Calculated properties

At the DFT-PBEsol level, GaZnYMg in F-43m shows a ΔHf of -0.41 eV per atom.